a learned potential predicts that KLa₂FeO₄ (potassium lanthanum iron oxide) (space group P3̄m1, trigonal) has an energy of the lowest competing structure found in a search relative to this crystal (both relaxed with a machine-learning potential, not DFT) of 8 meV per atom.
DFT-PBE gives NaIn2PS2 (space group I-4m2) (compare: mixture) a DFT-PBE atomic volume of 27.32 A^3/atom and a ΔEf (PBE) of -0.650 eV per atom.
r2SCAN+rVV10 predicts that CdGaAlTe₄ (cadmium gallium aluminum telluride) (space group I4̄, tetragonal) has an atomic volume of 32.1 A^3/atom.
DFT-HSE06 gives AlPO₄ (aluminium orthophosphate) (space group I4̄, tetragonal) a calculated smallest direct gap of 7.65 eV.